First-principles data

At the r2SCAN level, Co1 Mo4 V5 in No. 123 shows a permittivity at 633 nm (ε1) of -2.7 and a permittivity at 633 nm (ε2) of 29. At the r2SCAN level, Ge2 Ir1 La1 Y1 in No. 12 shows a permittivity at 633 nm (ε1) of 4.0 and a permittivity at 633 nm (ε2) of 16. At the r2SCAN level, MgRh6P4 in P-6m2 shows a permittivity at 633 nm (ε1) of 5.7 and a permittivity at 633 nm (ε2) of 19. According to r2SCAN, Al2 Ca1 Ni4 Y2 in No. 12 has a permittivity at 633 nm (ε1) of -3.4 and a permittivity at 633 nm (ε2) of 15. At the r2SCAN level, Ca1 Ga4 Mg8 in No. 139 shows a permittivity at 633 nm (ε1) of -21 and a permittivity at 633 nm (ε2) of 22. At the r2SCAN level, Au3 Pd4 Sc1 in No. 139 shows a permittivity at 633 nm (ε1) of -4.0 and a permittivity at 633 nm (ε2) of 25. At the r2SCAN level, Ac1 Ge2 Li1 Pt2 in No. 164 shows a permittivity at 633 nm (ε1) of -3.0 and a permittivity at 633 nm (ε2) of 14. According to r2SCAN, Ge2 In3 Pt1 Sr3 in No. 189 has a permittivity at 633 nm (ε1) of -1.5 and a permittivity at 633 nm (ε2) of 28. At the r2SCAN level, Hf1 Mg1 Pd1 Zn1 in No. 216 shows a permittivity at 633 nm (ε1) of -3.1 and a permittivity at 633 nm (ε2) of 9.6. According to r2SCAN, Ca1 Pt1 Si1 in No. 14 has a permittivity at 633 nm (ε1) of -1.8 and a permittivity at 633 nm (ε2) of 19. At the r2SCAN level, Hf1 Pt2 Zn2 in No. 70 shows a permittivity at 633 nm (ε1) of 6.3 and a permittivity at 633 nm (ε2) of 24. At the r2SCAN level, HfV5Mo6 in Immm shows a permittivity at 633 nm (ε1) of -1.2 and a permittivity at 633 nm (ε2) of 28. According to r2SCAN, Al10 Co2 Sc1 in No. 63 has a permittivity at 633 nm (ε1) of -0.67 and a permittivity at 633 nm (ε2) of 34. At the r2SCAN+rVV10 level, In1 Te3 in No. 63 shows a permittivity at 633 nm (ε1) of -8.6 and a permittivity at 633 nm (ε2) of 22. At the r2SCAN level, Au1 Cu1 La1 in No. 187 shows a permittivity at 633 nm (ε1) of -10 and a permittivity at 633 nm (ε2) of 6.7. According to r2SCAN, Sc8AsSe4S3 in R-3m has a permittivity at 633 nm (ε1) of -3.4 and a permittivity at 633 nm (ε2) of 4.8.